We ran PBEsol on rescaled r²SCAN geometries on an interstitial Ar atom (Ar_i) in TiSi2 (Cmcm) (another low site, Ar takes a site of Si and pushes that atom out, Ar next to 2 Ti and 7 Si, host Si displaced off the lattice sites, 0.69 Å from the nearest ideal Si site) (remark: not checked against measurements; the lowest interstitial has a host atom off its site, which may take a high barrier to reach; the small cell strains the interstitial, raising its energy) and found that its ZPE-uncorrected site energy measured from the r2SCAN-preferred argon site (coordination of 2 Ti and 7 Si, host silicon displaced off the lattice sites) is 0.14 eV.